Computed values

RPBE//rev-vdW-DF2 run on Ta(NH)Cl2* → TaNCl2* + H* on the N-terminated ε-TaN(10-11) surface (remark: this method puts whole depositions too far uphill) finished: reaction energy with each species adsorbed separately = -0.67 eV